Within r2SCAN+U and HSE06, ZnCr2VO6 in P1 is found to have a wavenumber of the most intense infrared band of 488 cm⁻¹, an integrated intensity of the strongest infrared absorption band of 1267 km/mol, a total infrared intensity of 9295 km/mol and a maximum polar LO phonon wavenumber of 777 cm⁻¹.